Calculated properties

Q: What does LDA give for SnZrO₃ (Pm3̄m)?
A: The calculated smallest direct gap is 1.723 eV.